Simulation summary

Calculations on a (001) slab of Hf-Ta-Ru compound Hf5TaRu6 (Immm, No. 71) (6.8-Å-thick slab) with HSE06 yield a calculated band gap of 0.00 eV.

Calculations on a (110) slab of Ca-Mg-Y compound CaMgY2 (P4/mmm, No. 123) (5.3-Å-thick slab) with PBEsol yield a calculated band gap of 0.00 eV.

With HSE12s, we obtain for Cd1 Mg2 Mn1 S2 Te2 (Cm, No. 8) a net moment of 0.62 μB/atom.

Calculations on Pt replacing Ni in As1 Ge1 Ni1 Zr1 (P4/nmm, No. 129) (1 of 8 replaced) with BEEF-vdW (remark: doubtful) yield a net spin moment of the cell of 1.71 μB.

Calculations on Ru substituting for Y (17-fold site) in YSi3 (I4/mmm) (1 in 8) with HSE06 (remark: doubtful) yield a substitution energy of 2.32 eV.

Calculations on a neutral native In interstitial in Ba-Zn-In compound BaZnIn (C2/m, No. 12) (cell size N_atoms = 24) with SG4 yield a density of states within about 0.4 eV of the Fermi level of 0.559 states/eV per atom.

With WC, we obtain for a (11-20) slab of titanium niobium carbide TiNbC (R3m, No. 160) (7.7-Å-thick slab) (remark: doubtful: it includes the strain energy of another functional's geometry) a surface energy of 3.23 J/m2.

With PBEsol, we obtain for Hf4Ir4Co2Ni2AlGa3 (Fmm2) a volume of 14.6 Å³/atom.